Simulation summary

optB88-vdW//rev-vdW-DF2 predicts that Co(acac)2 adsorbed on Si-terminated CoSi2(111) precovered with 4.7 I per nm² (1.49 nm² cell, acac: acetylacetonate) (remark: the same calculation in rev-vdW-DF2 missed its lab check on clean surfaces) has a chemisorption or physisorption energy (negative if bound) of -1.18 eV.

r2SCAN predicts that H interstitial near the amorphous HfO2/amorphous Al2O3 interface (1.0 Å into the amorphous Al2O3 from interface 1, bonded to 1 O in charge +1 and to 1 Al + 1 Hf in charge -1, EF at the VBM of amorphous HfO2, vs. H2 molecules) (remark: one site in one model; the H stays a proton, with its electrons on the stack's own atoms; not checked against measurements) has a formation energy of the 0 charge state of 1.93 eV.

r2SCAN ΔSCF on r2SCAN+rVV10 geometries gives a C atom (bonded to 3 H and Pt, and to Rh of the surface) of intact adsorbed Pt(MeCp)Me3 on clean Rh(111) surface (surface coverage 1.01 nm⁻²) (remark: not checked against measurements; partly dissociated, with a bond stretched by over 18%) a C 1s binding energy plus the adsorbate-free surface's work function, minus the 1s binding energy of C bonded to 3 H and Pt in gas-phase Pt(MeCp)Me3 of -0.78 eV, an initial-state part of the C 1s shift (relative to C bonded to 3 H and Pt in gaseous Pt(MeCp)Me3, after adding the adsorbate-free surface's work function) of 1.93 eV and a final-state (screening) part of the C 1s shift (relative to C bonded to 3 H and Pt in gaseous Pt(MeCp)Me3, after adding the adsorbate-free surface's work function) of -2.71 eV.

r2SCAN gives a Ga atom (bonded to 5 O; 2.96 Å from the defect) at interstitial H (charge -1; as a hydroxyl; nearest metals Ga at 2.4 Å, Ga at 2.6 Å, In at 2.7 Å, Ga at 2.9 Å and In at 2.9 Å) in amorphous In-Ga oxide (In:Ga = 1:2) (remark: such values missed their lab check; a learned potential made the glass; metals trap two of the electrons, and in HSE06 such forms are almost never as stable as charge +1; includes a lasting rearrangement of the glass) a ⁷¹Ga quadrupole coupling constant (C_Q) of 15.2 MHz and an electric-field-gradient (EFG) asymmetry η of 0.87.

r2SCAN-D4//ωB97X-D3(BJ) predicts that gaseous Mn(NH2)(CO)3⁺ (sextet, cation of: amidotricarbonylmanganese) (remark: a ground state's spin is unsure) has a quartet-state electronic energy with respect to the sextet state of -0.14 eV.

DD-PBE0 on HSE06 geometries predicts that Cu in an interstitial position complexed with Ca replacing Al (Cu_i–Ca_Al) in α-Al2O3 (charge -1, spin 1/2, about C3 symmetry, nucleus: Cu with 6 O at 2.10 to 2.24 Å and 1 Al at 2.14 Å, part of the defect, 2.14 Å from the atom with the most spin) (remark: this charge is never the stable one) has a ∫(ρ↑ − ρ↓) dV over the atom's Voronoi cell of 0.227 electrons.

PBEsol on HSE06 geometries gives an Al vacancy complexed with Mg replacing Al (VAl–MgAl) in wurtzite AlN (P63mc, #186) (charge 0, spin 1, about Cs symmetry, nucleus: Al with 4 N at 1.85 to 1.90 Å, 4.65 Å from the atom with the most spin, mean of 2 alike) (remark: the ground state is unsure; may be spin-contaminated) a ²⁷Al quadrupolar coupling constant of 3.63 MHz and a ∫(ρ↑ − ρ↓) dV over the atom's Voronoi cell of -0.003 electrons.

optB88-vdW on rev-vdW-DF2 geometries predicts that an ordered monolayer of the thiol C11H24OS (R-SH → RS* + ½ H2, R = 11-hydroxyundecyl) on bare Ir(111) surface (remark: this kind of calculation missed its lab check) has a SAM packing density with the lowest energy per adsorbate (3.93 vs 4.49 vs 5.24) of 3.93 molecules/nm².